Calculated properties

[HSE06-D3(BJ)//r2SCAN+rVV10] α-quartz SiO2(10-10) with 7.6 vicinal silanols per nm², etch step (*O)2SiF2 + HF(g) + HF(g) → (*O)SiF3 + *OH + HF(g) (HF breaking the Si-O back bond, with a second HF as the proton's relay; once the site has reacted with 1 HF), 1.31 nm² cell (remark: r2SCAN+rVV10 missed its lab check on barriers; a higher saddle may lie on the way): ΔE‡ relative to the adsorbed reactants = 1.95 eV, transition-state energy relative to the separated reactants = 0.72 eV, reverse barrier height measured from the adsorbed product state = 0.84 eV